DFT results

Sr2AgHgBi2 (P3m1), 2 + 2 superlattice; GGA-PBEsol; elastic Debye temperature θ_D: 149.9 K
Zn4TeSSe2 (I-4), 1 + 1 superlattice; Stillinger-Weber (force field); elastic Debye temperature θ_D: 296.6 K
BaCo3Pb2 (P6/mmm); GGA-PBEsol; elastic Debye temperature θ_D: 266.2 K
Ba2HFI2 (P-4m2), m/n superlattice, m = 1, n = 1; PET-MAD-S 1.6 (machine-learned potential); elastic Debye temperature θ_D: 186.5 K
TiIr2 (C2/m); GGA-PBEsol; elastic Debye temperature θ_D: 423.2 K
NbIrCo2 (Ama2); SevenNet-0 (machine-learned potential); elastic Debye temperature θ_D: 283.4 K
Tl2K2SeS (Pmc2_1), m/n superlattice, m = 1, n = 1; PET-OMat-S (machine-learned potential); elastic Debye temperature θ_D: 122.4 K
InGaP2 (P3m1), 3 + 3 superlattice; MACE-MPA-0+D3(BJ) (machine-learned potential); elastic Debye temperature θ_D: 320.4 K
ZrTiNi2Pd2 (Cmmm), 1 + 1 superlattice; MACE-MPA-0 (machine-learned potential); elastic Debye temperature θ_D: 324.4 K
Y2PdAl (Amm2); PET-OMat-S (machine-learned potential); elastic Debye temperature θ_D: 193.0 K
NbWIr6 (P-6m2), m/n superlattice, m = 1, n = 1; MACE-MPA-0 (machine-learned potential); elastic Debye temperature θ_D: 417.9 K
Mg2CrMoN4 (P-6m2), m/n superlattice, m = 1, n = 1; PET-OMat-S (machine-learned potential); elastic Debye temperature θ_D: 874.7 K